Simulation summary

crystal & space group & case & functional & remark & result & lab value \\
\hline
Ga3SbN3As & P3m1 & on the lattice of Ga3AlN3As & PBEsol & without LO-TO splitting & highest zone-center phonon frequency 762 cm⁻¹ & - \\
tetragonal SrTiPt2Ga & #119 & ε_biax = -0.5% in the (001) plane & HSE06 & - & density of states within about 0.2 eV of the Fermi level 0.736 states/eV per atom; energy relative to the unstrained cell 0.470 meV/atom; mean in-plane stress, positive in tension -0.556 GPa & - \\
orthorhombic ScZrZn2 & #38 & - & PBEsol & - & formation energy -0.27 eV per atom & - \\
spinel CdIn2O4 & #227 & +2% biaxial (110) strain at constant perpendicular cell length & PBEsol+D3(BJ) & - & calculated smallest direct gap 0.839 eV & - \\
trigonal LaCu2InO4 & #164 & - & AM05 & - & elastic constant C13 87.64 GPa; elastic constant C33 239.1 GPa; elastic constant C44 11.26 GPa; Poisson's ratio (Hill average) 0.398; longitudinal speed of sound in a polycrystal 4.933 km/s; transverse speed of sound in a polycrystal 2.033 km/s & - \\
LaNi3Ag2 & Cmmm & - & MACE-MPA-0 (machine-learned potential) & - & bulk modulus 93 GPa & - \\
monoclinic Sc2S3 & #15 & - & LDA & - & calculated smallest direct gap 0.849 eV & Sc2S3 (Fddd): band gap 2.8 eV \\
rhombohedral ordered Ge0.125Si0.875 & #146 & using the SnSi7 cell parameters & PBEsol & - & density of states within about 0.2 eV of the Fermi level 0.145 states/eV per atom & - \\